compound  space group  case  functional  remark  result  lab value
MgSnZn  F-43m, No. 216  -  PET-OMAD-S (machine-learned potential)  -  bulk elastic modulus 55 GPa  -
CsCl-type CaTl  Pm-3m  -  LDA  -  bulk elastic modulus 43 GPa  -
AlIn2N2P  I-4m2, No. 119  -  PBE  doubtful  average DOS within approximately ±0.2 eV of the Fermi level 0.040 states/eV per atom  -
N2TiZr  P-6m2, No. 187  -  PBEsol  -  ΔEf -1.8 eV atom⁻¹  -
zinc-blende GaSb  F-43m, No. 216  at 3 GPa  MS2  -  hole effective mass (harmonic mean over directions) 0.094 m_0  GaSb (F-43m) at ambient pressure: hole mass = 0.28 m_e
fcc Ir  Fm-3m  +6.75% shear strain between [001] and [110]  PBEsol  -  electron-phonon resistivity at 300 K 5 uOhm cm  unstrained Ir (Fm-3m): resistivity = 5.3 μΩ cm (298 K, near room temperature)
BGaPSb  P3m1, No. 156  at 6 GPa  PBEsol  -  atomic volume 18 Å³ per atom  -
Ga2AlBN4  P-42m  +0.75% biaxial strain in the (001) plane  rev-vdW-DF2  -  atomic volume 10 Å³ per atom  -